Calculated properties

With r²SCAN+rVV10, we obtain for the reaction Ge-Se + H2 → Ge-H + H-Se of one molecule with one Ge-Se bond in GeSe<sub>2</sub> in non-crystalline form (at one 2.38 Å bond picked as typical, with the attacked Ge bonded to 4 Se, and the leaving Se to 2 Ge at an angle of 80° to the bond) (remark: a learned potential made the glass; other bonds change too) a zero-point energy (ZPE) contribution to the transition state energy, referenced to the isolated molecule and the empty glass of 0.10 eV. With RPBE//r²SCAN+rVV10, we obtain for the etch step (*O)2Si(OH)2 + H2O(g) → (*O)Si(OH)3 + *OH (H2O breaking the Si-O back bond; once the site has reacted with 1 H2O) on a-Si<sub>2</sub>N<sub>2</sub>O with coverages of 1.7 nm⁻² for NH<sub>2</sub>, 3.4 nm⁻² for OH and 3.4 nm⁻² for NH (at the Si that starts bonded to O at 1.60, O at 1.63, O at 1.63 and O at 1.63 Å, whose 1.60 Å bond breaks, 1.18 nm² cell) (remark: not checked against measurements; its edge-sharing tetrahedra may be unusually reactive; one patch of a glass that a learned potential made; one site of one small amorphous model; the surface is metastable, as it has a lower form) a ΔE<sub>rxn</sub> from isolated reactants to product of -0.82 eV. With harmonic transition-state theory on optB88-vdW//rev-vdW-DF2, we obtain for the reaction HCOOH* → HCO* + OH* on Ru(0001) precovered with 9.8 O per nm² (1.02 nm² cell) (remark: the same calculation in rev-vdW-DF2 missed its lab check on clean surfaces' barriers; the barrier may be too high, as the path starts above the reactants' lowest state; the layer rearranges into a higher form than its reference, and a lower one may exist) a lg(k<sub>fwd</sub>/s⁻¹) at 200 °C of 3.3, a lg(k<sub>fwd</sub>/s⁻¹) at 300 °C of 4.8, a lg(k<sub>fwd</sub>/s⁻¹) at 400 °C of 5.9 and a log10 of the site-normalized backward rate constant in s⁻¹ at unit coverages, 300 °C of 10.4. With HSE06, we obtain for the Si<sub>Zr</sub>-O<sub>i</sub> complex in monoclinic ZrO<sub>2</sub> (charge -1, spin 1/2, about C1 symmetry, nucleus: O with 3 Zr at 2.01 to 2.16 Å and 1 O at 2.29 Å, 2.29 Å from the atom with the most spin) (remark: this charge is never the stable one) a smallest-magnitude principal value of the ¹⁷O hyperfine tensor of -0.01 MHz, an intermediate-magnitude principal value of the ¹⁷O hyperfine tensor of -0.17 MHz, a ¹⁷O principal hyperfine coupling constant (largest in magnitude) of -14.4 MHz and a core-polarisation term of the isotropic ¹⁷O HFCC of 3.76 MHz. Calculations on thermal ALD of MoSi2 on Si-terminated hexagonal MoSi2(10-11) from Mo((CH3)3CN)2(N(CH3)2)2, then SiH4 (doses: 10 Pa for 2 s then 100 Pa for 10 s, with 5 s purges) with a mean-field microkinetic model on optB88-vdW//rev-vdW-DF2 (worse than guessing on published processes) (remark: this model missed its lab check; growth from the precursor alone may be false; the model has no sink for the precursor's carbon, so any that stays limits growth; saturation is unsure, as dense layers rebuild the surface; no growth of MoSi2, with solid Si3N4 favoured; that may be false, as this functional puts deposition too far uphill; a gap in growth may be false, as a full layer can jam in the model) yield a net number of Mo atoms deposited per unit area per cycle at 200 °C of 0.00 atoms/nm², a net number of Si atoms deposited per unit area per cycle at 200 °C of 0.0092 atoms/nm², a net number of Mo atoms deposited per unit area per cycle at 400 °C of 0.00 atoms/nm² and a net number of Si atoms deposited per unit area per cycle at 400 °C of 0.00 atoms/nm². With rev-vdW-DF2, we obtain for the band of the symmetric C-H stretch of CH3 bonded to Si (the lower in wavenumber of 2 such; one mode per cell) at the reacting site after the step O-H* + HfCl4 → O-HfCl3* + HCl on (101)-oriented α-cristobalite SiO<sub>2</sub> with 2.4 O–TMS and 2.4 OH surface groups per 100 Å² (1.6 nm² cell) (remark: not checked against measurements; one of several forms of this termination; the product may have lower forms) an IR intensity per cell with the field normal to the surface of 0.2 km/mol. With r²SCAN, we obtain for a Ga atom (bonded to 4 O; 2.53 Å from the defect) at an O vacancy with one H 2.1 Å away (charge -1; as H on metal; the missing O was bonded to 2 Ga and 1 Zn; the metals nearest to the vacant site are Ga at 1.4 Å, Ga at 1.4 Å, Zn at 1.9 Å, Ga at 3.8 Å and In at 3.8 Å) in InGaZnO<sub>4</sub> (amorphous, low density, 5.24 g/cm³) (remark: such values missed their lab check; a learned potential made the glass; metals trap two of the electrons, and in HSE06 such forms are almost never as stable as charge +1) a ⁷¹Ga C_Q of -15.5 MHz and a η (EFG) of 0.75. Calculations on the cleavage of the Si–Sn bond by aqueous F⁻ in the SiH<sub>2</sub>(OH)-SnH<sub>3</sub> cluster model of SiGeSn (3 further explicit waters, etchant at 1 mol/L, associative path) with ωB97M-V/C-PCM//B3LYP-D4 (remark: this method missed its lab check; no saddle was found, so a constrained structure stands in for it; in ωB97M-V/SMD it lies below a neighboring minimum, so is no barrier from that side) yield a Gibbs free energy of TS2 (Si–Sn bond cleavage) relative to the separated reactants at 25 °C of 19.0 kJ/mol. With RPBE//rev-vdW-DF2, we obtain for the reaction NiCp(NO)* → Ni(NO)* + (Cp)* on Al-terminated Ni2Al3(10-11) (remark: this method puts whole depositions too far uphill; a ligand is bound by another atom than usual) a reaction energy at infinite separation of the adsorbed species of -0.36 eV. Calculations on an H on metal at an O vacancy holding two H (charge 0) in amorphous In-Zn oxide (In:Zn = 5:1) with HSE06 on r²SCAN geometries (remark: such values missed their lab check, which had only other elements; a learned potential made the glass; some sites aren't minima in HSE06; some sites include a lasting rearrangement of the glass) yield an average absolute quadrupolar coupling constant C_Q of H-2, 5 sites bonded to 1 In and 1 Zn of 0.048 MHz. With r²SCAN molecular dynamics, we obtain for the recoil ejection of Mg from the surface of MgO(100) after 5.7 per nm² O-to-2 F replacements on the bare surface (kick along the outward normal to the Mg atom, which has 1 Mg-O and 4 Mg-F bonds to the surface and lies 0.16 Å below the highest atom, 1.41 nm² cell at 0 K, one trajectory after a recoil of 13.44 eV) a sphere-integrated magnetic moment on the Mg after 53.37 fs of 0.20 μB, a sphere-integrated magnetic moment on the Mg after 68.48 fs of 0.16 μB and a sphere-integrated magnetic moment on the Mg after 82.92 fs of 0.12 μB. Calculations on the point defect Pt<sub>Zr</sub> in HfZrO<sub>4</sub> [P2<sub>1</sub>] (an ordered alloy, with the pure elements as reservoirs) with rev-vdW-DF2 with HSE06 band edges (remark: not checked against measurements) yield an energy of defect formation with the Fermi level at the gap centre of 10.19 eV and an energetically most favorable charge state, Fermi level halfway between VBM and CBM of -1 e. Calculations on an O atom (bonded to 1 In, 1 Ga and 1 Zn; 3.95 Å from the defect) at interstitial H (charge +1; as a hydroxyl; nearest metals Ga at 2.3 Å, In at 2.6 Å, In at 2.8 Å, Ga at 3.1 Å and In at 3.2 Å) in amorphous 2:1:1 indium-gallium-zinc oxide with HSE06 on r²SCAN geometries (remark: such values missed their lab check; a learned potential made the glass; includes a lasting rearrangement of the glass) yield a ¹⁷O quadrupolar coupling constant C_Q of 6.07 MHz. With HSE06, we obtain for the Mg<sub>Al</sub>-Si<sub>Al</sub> complex in theta-Al<sub>2</sub>O<sub>3</sub> (charge -1, spin 1/2, on the Al site with 4 O at a mean 1.77 Å and the Al site with 6 O at a mean 1.93 Å, about C1 symmetry, nucleus: Al with 6 O at 1.86 to 2.00 Å, 3.27 Å from the atom with the most spin) (remark: this charge is never the stable one; the isotropic part lacks core polarization) an isotropic hyperfine parameter a for ²⁷Al of 47.9 MHz and an axial part b of the aluminum-27 hyperfine interaction (A∥ = A<sub>iso</sub> + 2b) of 2.21 MHz. Calculations on the point defect Cl<sub>O</sub> in cubic Y<sub>2</sub>O<sub>3</sub> [Ia-3] (charge -1, spin 1, about C1 symmetry, nucleus: Y with 5 O at 2.18 to 2.45 Å and 1 Cl at 2.66 Å, with the most spin) with HSE06 (remark: hardly checked against measurements for such a metal; the orbital term is left out, and may be large; the isotropic part lacks core polarization) yield a smallest-magnitude principal value of the ⁸⁹Y hyperfine tensor of -41.5 MHz, an intermediate-magnitude principal value of the ⁸⁹Y hyperfine tensor of -42.4 MHz and an yttrium-89 principal hyperfine coupling of greatest magnitude of -49.2 MHz. Calculations on the reaction Ni(dmap)2* → Ni(dmap)* + dmap* on Al-terminated NiAl(100) (dmap: 1-dimethylamino-2-propoxide) with harmonic transition-state theory on r²SCAN+rVV10//rev-vdW-DF2 (remark: the same calculation in rev-vdW-DF2 missed its lab check on barriers) yield a log10 of the site-normalized backward rate constant in s⁻¹ at unit coverages, 300 °C of 4.0 and a log10 γ at 300 °C, γ = reaction probability per gas-surface collision of 0.0. With r²SCAN+rVV10 on r²SCAN geometries, we obtain for cleavage on the (111) plane of CdSe [F-43m] (with a stepped cut in a cell of 8.67 × 8.67 Å at 60°) (remark: not checked against measurements; may depend on the slab's thickness) a relaxed work of separation W<sub>sep</sub> for the lowest-energy structure found with r2SCAN (both surfaces combined) of 1.148 J/m². With HSE06, we obtain for Si on Ga's site with added H near the interface of Si3N4 on the polar faces of Al0.25Ga0.75N (3.2 Å into the Al0.25Ga0.75N from interface 1, the metal face, (0001), of Al0.25Ga0.75N against Si3N4) (remark: one site in one model; the passivant doesn't stay bonded at the defect; its depth differs with its charge; this method missed its lab check) a trap energy E<sub>T</sub> − E<sub>V</sub> for the +2/+1 transition, with respect to the Al<sub>0.25</sub>Ga<sub>0.75</sub>N valence band of 2.73 eV and a trap energy E<sub>T</sub> − E<sub>V</sub> for the +1/0 transition, with respect to the Al<sub>0.25</sub>Ga<sub>0.75</sub>N valence band of 2.76 eV. With HSE06 on r²SCAN geometries, we obtain for a Zn atom (bonded to 3 O; to 4 O without the defect; 1.95 Å from the defect) at an O vacancy (charge 0; the missing O was bonded to 1 In and 3 Zn; nearest metals In at 1.8 Å, Zn at 1.9 Å, Zn at 2.1 Å, Zn at 2.7 Å and Zn at 3.7 Å) in amorphous 5:1:6 indium-gallium-zinc oxide (remark: such values missed their lab check; a learned potential made the glass) a C_Q (e²qQ/h) of ⁶⁷Zn of 24.4 MHz. With optB88-vdW//rev-vdW-DF2, we obtain for the elementary step cyclo[C(CH<sub>3</sub>)(SiH<sub>2</sub>)CHCHCHCH]* → cyclo[C(CH<sub>3</sub>)(SiH)CHCHCHCH]* + H* on Si-terminated HfSi (210), axes b < c < a (remark: not checked against measurements) a reaction energy at infinite separation of the adsorbed species of -0.01 eV. Calculations on the reaction H(surface) + HCl(g) → Cl(surface) + H2(g) on partially Cl-substituted Ge(100)-(2×1):H (one H per dimer atom, 0.8 H nm⁻² exchanged for Cl) (1.28 nm² cell) with HSE06//r²SCAN+rVV10 (remark: r2SCAN+rVV10 missed its lab check on metals) yield a mean ΔE<sub>rxn</sub> from zero up to this coverage of -0.52 eV. Calculations on Pbcn-phase HfO<sub>2</sub> with La and V substituting 6.25% and 6.25% of the cations, respectively (stress-free, one quasi-random Hf28La2V2O64 cell) with r²SCAN+rVV10 (remark: not checked against measurements) yield an energy difference from the polar Pca2_1 phase, E − E(Pca2_1) of 28.7 meV per formula unit. Calculations on the gas-phase protolysis Pt(CH3)2(cod) + (CH3)3CNH2 → Pt((CH3)3CNH)(CH3)(cod) + CH4 (cod: 1,5-cyclooctadiene) with transition-state theory with Eckart tunneling on r²SCAN-D4//ωB97X-D3(BJ) (remark: the same calculation in ωB97M-V missed its lab check on rates) yield a log10 of the bimolecular rate constant in cm³/(molecule·s) at 100 °C (high-pressure limit) of -36.0, a log10 of the bimolecular rate constant in cm³/(molecule·s) at 200 °C (high-pressure limit) of -32.1, a log10 of the bimolecular rate constant in cm³/(molecule·s) at 300 °C (high-pressure limit) of -29.3 and a log10 of the bimolecular rate constant in cm³/(molecule·s) at 400 °C (high-pressure limit) of -27.3. Calculations on the surface reaction SiH<sub>2</sub>Cl<sub>2</sub>* → SiH<sub>2</sub>Cl* + Cl* on the (100) face of δ-Ni<sub>2</sub>Si (lattice axes ordered b < a < c) with Ni termination and 22.9 preadsorbed Ni per nm² (1.05 nm² cell) with harmonic transition-state theory on RPBE//rev-vdW-DF2 (remark: the path may rise further; only an estimate, as no saddle converged; further bonds break past the saddle) yield a log10 of the site-normalized backward rate constant in s⁻¹ at unit coverages, 300 °C of -6.7 and a log10 γ at 300 °C, γ = reaction probability per gas-surface collision of -4.8. Calculations on a Ga atom (bonded to 5 O at 1.86 to 2.05 Å) in amorphous oxide of In and Ga in the atomic ratio 1:2 (defect-free, quenched sample 5) with r²SCAN with semicore states (remark: such values missed their lab check; a learned potential made the glass) yield a ⁷¹Ga C_Q of -21.6 MHz. With rev-vdW-DF2, we obtain for HCOO adsorbed on Mo(110) precovered with 1.7 (CH3)3CN per nm² (1.75 nm² cell) (remark: this method missed its lab check on clean surfaces; the clean surface's cell may differ in width) a change in adsorption energy relative to the clean surface (positive = weaker binding) of -0.12 eV. Calculations on the Zr<sub>Al</sub>-N<sub>i</sub> complex in wurtzite AlN (charge +1, spin 1/2, about C1 symmetry, nucleus: Al with 4 N at 1.86 to 1.91 Å, 2.42 Å from the atom with the most spin) with HSE06 (remark: the isotropic part lacks core polarization) yield an isotropic hyperfine parameter a for ²⁷Al of 37.3 MHz and an axial part b of the aluminum-27 hyperfine interaction (A∥ = A<sub>iso</sub> + 2b) of 5.51 MHz. Calculations on rs-ZnO with 2.08% Si and 2.08% charge-compensating vacancies on the cation sites (stress-free, one quasi-random Zn46SiO48 cell) with r²SCAN+rVV10 yield an average Bader charge per Zn atom of 1.34 e, an average Bader charge per Si atom of 3.29 e and an average Bader charge per O atom of -1.35 e. With ωB97M-V/C-PCM//B3LYP-D4, we obtain for the reaction in which HCl cleaves the Ti–N bond of TiF<sub>3</sub>-NHTi(OH)<sub>3</sub>, a model fragment of an oxidised titanium nitride surface, in an aqueous medium (3 further explicit waters, etchant at 1 mol/L, its parts already together, a path on which the metal first binds the new group) (remark: this method missed its lab check; includes the metal's uptake of water; the metal may hold too few waters; forms with a further bridge, which can be much lower, were left out) a free energy of the pre-reaction complex with respect to the isolated reactants at 25 °C of -105.3 kJ/mol, a Gibbs energy of activation Δ‡G for TS1 measured from the isolated reactants (formation of the Ti-Cl bond, 25 °C) of -78.9 kJ/mol, a Gibbs free energy of the intermediate (bond intact, new non-water ligand on the metal) relative to the separated reactants at 25 °C of -105.1 kJ/mol, a Gibbs free energy of TS2 (Ti–N bond cleavage) relative to the separated reactants at 25 °C of -69.7 kJ/mol and a product-complex free energy at 25 °C, referenced to the free reactants of -162.3 kJ/mol. Calculations on W(CH<sub>3</sub>)<sub>6</sub> adsorbed on the Cl-precovered (6.4 nm⁻²), Si-terminated (112) surface of tetragonal WSi<sub>2</sub> (1.24 nm² cell) with r²SCAN+rVV10//rev-vdW-DF2 (remark: the layer has a lower arrangement that the search missed; may include a further rebuilding of the surface; a rough estimate, and no saddle; the path's top lies elsewhere) yield an E<sub>barrier</sub> for adlayer penetration, from the gas phase of 1.72 eV. With r²SCAN-D4//ωB97X-D3(BJ), we obtain for the gas-phase dissociative ionization e⁻ + HfEt(NMe2) → HfEt + NMe2⁺ (rearranged) + 2 e⁻ (remark: not checked against measurements; the spin-orbit correction may lower a closed shell slightly too much) a thermochemical reaction threshold ΔE(0 K) of 9.91 eV. Calculations on the gas-phase proton-transfer reaction MoF<sub>6</sub> + PH<sub>3</sub> → Mo(PH<sub>2</sub>)F<sub>5</sub> + HF with ωB97X-D3(BJ) yield a molar activation entropy from infinitely separated reactants along the singlet reaction path at 1 bar and 298 K of -142.9 J/(mol K) and a ZPE correction to the singlet barrier height measured from the isolated reactants of 2.6 kJ/mol.